Mg6Bi2PN in Fm-3m, (111) surface, ending in half a plane of P over Bi; r²SCAN; filled surface states above valence top 0.18 eV; empty surface states below conduction bottom 0.58 eV; tensile surface stress averaged over directions 1.5 N/m
KAu(SO4)2 in C2/c, monoclinic, (010) facet, top layer 2 O, then 2 O and 2 O; r²SCAN; surface energy 0.11 J/m²
Cu3PSe3S in Cm, (001) surface, ending in half a plane of Cu over Se, from the bulk band edges; HSE; ionization potential 5.13 eV
FexCd1−xPt (x = 0.25) in P4/mmm, tetragonal, random alloy; r²SCAN; mean sizes of spin moments in atomic spheres (Fe) 3.45 μB; mean sizes of spin moments in atomic spheres (Pt) 0.13 μB
Sc8Ru2Ga in Imm2, orthorhombic, (011) facet, top layer Sc, then Ga; r²SCAN; work function 3.66 eV
Lu2ZrO5 in Cmcm, self-trapped electron; r²SCAN; trapping energy 0.21 eV; level below conduction band 1.22 eV; distortion energy 1.01 eV; hopping barrier 0.21 eV
Nb2MoO8 in P1, triclinic, Nb monovacancy, at (0.37, 0.13, 0.26), Wyckoff 1a; HSE (remark: further charges may be stable); transition level above valence band (+1/0) 1.44 eV; transition level below conduction band (+1/0) 1.85 eV; transition level above valence band (0/-1) 1.77 eV; transition level below conduction band (0/-1) 1.52 eV; transition level above valence band (-1/-5) 2.46 eV; transition level below conduction band (-1/-5) 0.84 eV
parawollastonite (calcium metasilicate), Si interstitial, in the growth environment that most promotes this defect; r2SCAN with HSE06 band edges; formation energy with Fermi level at valence band top (charge -2) 15.75 eV